Formula & Space group & Functional & Remark & Formation energy [eV per atom] \\
\hline
Cr3As & Pm-3n & rSCAN & doubtful: it includes the strain energy of another functional's geometry & 0.09 \\
Na2MgH4 & I4/mmm & LDA & - & -0.30 \\
PbHgTe2 & Amm2 & r2SCAN+rVV10 & - & -0.16 \\
Au2TaSe & R-3m & PBEsol & - & 0.27 \\
HgPb2SnS4 & C2/m & LDA & doubtful: it includes the strain energy of another functional's geometry & -0.47 \\
Ba3PtO4 & R-3c & PBEsol & - & -1.99 \\
Co2AgCuAl6 & P3m1 & MACE-MPA-0 (machine-learned potential) & - & -0.28 \\
BaZn2 & Imma & r²SCAN & - & -0.20 \\